Calculated properties

DFT (PBEsol) run on Al₄AsNP₂ (Pm) finished: minimum optical phonon frequency ω_min at the Γ point (imaginary modes negative) = 76.55 cm^-1